We ran r²SCAN on an In atom (neighbours O at 2.10, 2.20, 2.23, 2.24 and 2.41 Å; H at 1.80 Å; nearest metal Zn at 3.09 Å; 1.8 Å from the defect) at an O vacancy holding one H (charge -1; as H on metal; the missing O was bonded to 3 In and 1 Ga; nearest metals Ga at 1.5 Å, Zn at 1.9 Å, Ga at 2.2 Å, Zn at 3.2 Å and Ga at 3.3 Å) in InGaZnO₄ in the amorphous phase (remark: such values missed their lab check, which had only other elements; a learned potential made the glass; metals trap two of the electrons, and in HSE06 such forms are almost never as stable as charge +1) and found that its ¹¹⁵In nuclear quadrupole coupling constant (C_Q) is -290 MHz and its η_Q is 0.73.